Computed values

neodymium orthoferrite (NdFeO3), (100) surface plane, top layer 2 O, then Nd by r²SCAN+U => γ_surf 1.32 J m⁻²
UO2(SeO3) (space group No. 11) by r²SCAN+rVV10 => exfoliation energy (E_exf) 27.0 meV/Å^2, exfoliation energy per atom 76 meV atom⁻¹, monolayer ionization energy 7.56 eV